{"compound": "Ni2ScSi2", "space_group": "I4/mmm, tetragonal", "method": "DFT (PBEsol)", "near-Fermi-level density of states (DOS, window half-width ≈ 0.2 eV) [states/eV per atom]": 0.672, "Drude plasma energy ħω_p averaged over directions [eV]": 5.107, "ħω_p,ab [eV]": 4.436, "free-carrier plasma energy in the c direction [eV]": 6.238, "⟨ρλ⟩ (orientational average) [10⁻¹⁶ Ω m²]": 8.917, "ρλ figure of merit for basal-plane transport [10⁻¹⁶ Ω m²]": 11.19}
{"compound": "CuNb", "space_group": "P-6m2, hexagonal", "method": "LDA (VWN)", "near-Fermi-level density of states (DOS, window half-width ≈ 0.2 eV) [states/eV per atom]": 0.788, "Fermi-surface average of vF [10⁵ m/s]": 5.115}
{"compound": "LiNiLa", "space_group": "P-62m, hexagonal", "method": "DFT (PBEsol)", "near-Fermi-level density of states (DOS, window half-width ≈ 0.2 eV) [states/eV per atom]": 0.619}
{"compound": "Li2Sb2O3Te3", "space_group": "R3, rhombohedral", "system": "-3% uniaxial strain along [0001]", "method": "DFT (PBEsol)", "near-Fermi-level density of states (DOS, window half-width ≈ 0.2 eV) [states/eV per atom]": 0.089, "strain energy per atom [meV per atom]": 3.929, "uniaxial normal stress (compression negative) [GPa]": -1.888}